Computed values

1. amorphous MgAl2O4 network, one triplet O2 molecule, most stable site in a single supercell, center 2.29 Å from the nearest unperturbed host atom, shortest guest–host distance d(O–Mg) = 2.24 Å, static: r²SCAN+rVV10 (remark: a learned potential made the glass; bonds of the glass change; the search can miss sites where the gas takes an electron or reacts) harmonic vibrational frequency of the guest's highest mode with the glass atoms frozen 1510 cm^-1, 2nd highest harmonic normal-mode frequency of the gas species with the glass network fixed 240 cm^-1, rigid-host harmonic frequency ω of guest mode 3 (in descending order of frequency) 210 cm^-1, 4th highest guest harmonic frequency in the frozen-host approximation 180 cm^-1, 5th highest guest harmonic frequency in the frozen-host approximation 150 cm^-1, 6th highest guest harmonic frequency in the frozen-host approximation 110 cm^-1